When Ga3P2As in #156 is calculated with PET-OMat-S (machine-learned potential), the incompressibility is 70 GPa.

We ran DFT (PBEsol) on cubic BaTiO3 in #221 and found that its incompressibility is 179 GPa. Measurements on BaTiO3 (Pm-3m) find a bulk modulus of 200 GPa (cubic perovskite).

When FeCoPdAu in Pmmm is calculated with SevenNet-l3i5 (machine-learned potential), the incompressibility is 187 GPa.

We ran GFN1-xTB (tight binding) on Ga3AlAs4 in P-4m2 and found that its incompressibility is 51 GPa.

When TiTaRu2 in #225 is calculated with PET-OMAD-S (machine-learned potential), the incompressibility is 231 GPa.

We ran PET-OMAD-S (machine-learned potential) on LiRhAl2 in #225 and found that its incompressibility is 116 GPa.

When LaAl3C3 in #194 is calculated with DFT (PBEsol), the incompressibility is 149 GPa.

When wurtzite InP is calculated with PET-OMat-S+D3(BJ) (machine-learned potential), the incompressibility is 64 GPa. Experiment gives InP (cubic, F-43m) a bulk modulus of 71 GPa.

We ran DFT (PBEsol) on Fe2SbTe in #187 and found that its incompressibility is 123 GPa.

When NbCrN2 in #156 is calculated with PET-OMat-S (machine-learned potential), the incompressibility is 196 GPa.

When Zn2Cd4SeTe5 in #25 is calculated with DFT (PBEsol), the incompressibility is 46 GPa.

When NbWMoC3 in #187 (14% unlike-species pairs, P-6m2 ordering) is calculated with PET-OMat-S (machine-learned potential), the incompressibility is 328 GPa.